Computed values

According to SG4, tetragonal K2BaSiSe4 (space group #121) (remark: without LO-TO splitting) has a highest Γ-point phonon frequency of 400 cm-1. At the AM05 level, trigonal In3As2Sb (space group #164) (-1.2% uniaxial strain along [0001]) shows a computed band-gap energy of 0.0 eV. According to r2SCAN, Mo2As2P (space group Cm) has a volume per atom of 17 Å³ per atom. According to MACE-MPA-0 (machine-learned potential), rhombohedral Ta3Nb4C2N5 (space group #160) has a formation energy per atom of -0.9 eV per atom. According to vdW-DF-cx, AgCu2Br4 (space group P-42m) (at 1 GPa) has a density of states within about 0.2 eV of the Fermi energy of 0.922 states/eV per atom. According to r2SCAN+SOC, Ti3Mo2Al (space group P4/mmm) (at 4 GPa) has a computed band-gap energy of 0.0 eV. At the r2SCAN level, orthorhombic GaAl4PAs4 (space group #44) (on the lattice of InAl4PAs4) shows a computed Eg (direct) of 1.755 eV. At the HSE06 level, tetragonal Sr2ZrNi3Sb4 (space group #115) shows a volume per atom of 22 Å³ per atom. At the PBE level, orthorhombic NbCr2Rh3 (space group #51) shows a unit-cell parameter a of 13.27 Å, a cell length b of 2.759 Å and a c lattice constant of 4.704 Å. At the MACE-MPA-0 (machine-learned potential) level, tetragonal copper nitroprusside (FeCuC5N6O) shows a volume per atom of 20 Å³ per atom. At the PBEsol level, tetragonal FeCu2Ga (space group #123) shows a bulk modulus B0 of 167 GPa. At the SevenNet-0 (machine-learned potential) level, ZrNbF6 (space group Fm-3m) shows a formation energy per atom of -2.9 eV per atom.